DFT results

HfN (hafnium nitride) [P63/mmc, no. 194], Zr replacing Hf (Zr_Hf), -3% equibiaxial strain parallel to (0001), Zr doping level 5.56% / GGA-PBE / a 3.056 angstrom / lattice parameter c 5.526 angstrom / ⟨d⟩ from the doped site to its 6 NNs 2.260 angstrom / relative change in mean atomic volume 0.035 %
MgZnSiGeO6 [R3] / MACE-MPA-0 (machine-learned potential) / cell volume per atom 10 Å³ per atom
NaMgVO4 [Cmcm] / GGA-PBEsol / a 5.602 angstrom / unit-cell edge length b 8.809 angstrom / lattice parameter c 6.767 angstrom
PdNi [R-3m, no. 166], Co replacing Ni (Co_Ni), x_Co = 6.25% / GGA-PBEsol / DOS within ~0.4 eV of E_F 1.441 states/eV per atom / spin polarization around the Fermi energy -61.12 % / net spin magnetization integrated over the cell 18.11 Bohr magnetons / maximum local spin moment 2.003 Bohr magnetons